Within LAK on r²SCAN geometries, an O atom (bonded to 1 In, 1 Ga and 1 Zn at 1.82 to 2.08 Å) in amorphous InGaZnO4 generated with a cooling rate of 3 K/ps (defect-free quenched configuration #8) (remark: such values missed their lab check; a learned potential made the glass) is found to have an electric quadrupole coupling constant C_Q of the O-17 nucleus of 5.20 MHz.